DFT results

MACE-MPA-0 (machine-learned potential) gives a neutral H_i center in Ca2La3Sn3 (space group P6_3/mcm, No. 193) (32-site supercell, all Δμ = 0 relative to the elemental phases) a formation enthalpy of -0.8 eV.
DFT (r2SCAN) gives Pt2CuAl (space group P4/mmm, No. 123) a volume of 14 Å^3/atom.
MS-B86bl gives a Ge_In center in rock salt InTe (1 of 16 replaced) a density of states within about 0.4 eV of the Fermi energy of 0.425 states/eV per atom.
DFT (r2SCAN) gives La2YGa3N6 (space group C2, No. 5) a formation energy per atom of -1.1 eV/atom.
PBEsol+SOC predicts that the (0001) surface of Co2Pt3Ni (space group P-3m1) (6.4 Å film) (remark: doubtful) has a density of states within about 0.2 eV of the Fermi energy of 1.289 states/eV per atom.
rVV10 gives a neutral V_Te center (site 3 of 8) in HfZr2PtTe8 (space group P3m1, No. 156) (36-site supercell, all Δμ = 0 relative to the elemental phases) a formation enthalpy of 2.6 eV.
DFT (PBEsol) gives In substituting for Zn (next to 1 Pd and 9 Zn) in LaPdZn11 (space group P-1) (1 in 22) a density of states within about 0.4 eV of the Fermi energy of 0.319 states/eV per atom.
TASK predicts that a (110) film of MgF2 (about 10 Å thick) (remark: doubtful) has a calculated direct gap Eg,dir of 9.012 eV.
DFT (PBEsol) gives the (101) surface of Ti2Ge (space group I4/mcm) (15.6 Å film) a calculated energy band gap of 0.0 eV.
rVV10 gives In6TeS2Se3 (space group Cm, No. 8) a bulk modulus B0 of 27 GPa.
DFT (r2SCAN) predicts that NaAg2PS4 (space group I-42m, No. 121) has a c33 of 43.71 GPa, a c44 of 18.14 GPa, a maximum zone-centre vibrational frequency of the computational cell of 515.6 cm-1, a VRH Poisson's ratio of 0.389, a polycrystalline longitudinal elastic wave velocity vl of 4.023 km s⁻¹ and a polycrystalline transverse sound velocity of 1.715 km s⁻¹.
DFT (r2SCAN) gives Ba5Sr2 (space group R-3m, No. 166) a formation energy per atom of 0.0 eV/atom.
DFT (r2SCAN) predicts that the (11-20) facet of Pb3CdS2Se2 (space group R-3m, No. 166) (film thickness 6.2 Å) has an ionization energy of 5.0 eV.
DFT (r2SCAN) predicts that a neutral O_i center in BaPt2CuGa4 (space group R-3m, No. 166) (32 atoms per supercell) has a maximum host-atom displacement Δr_max of 0.188 angstrom.
HSE12+SOC gives a Ga_Al center (4-fold site) in ScNiAl4 (space group P2_1/m, No. 11) (1 of 16 replaced) a density of states within about 0.4 eV of the Fermi energy of 0.229 states/eV per atom.
DFT (r2SCAN) gives Pb2CdSeTe2 (space group C2/m, No. 12) a volume of 31 Å^3/atom.